Computed values

According to r2SCAN, the (01-12) surface of V3Cr3Ga2 (R32) (ending in half a plane of VCr over VCr and 2 Ga) has a WF of 3.96 eV.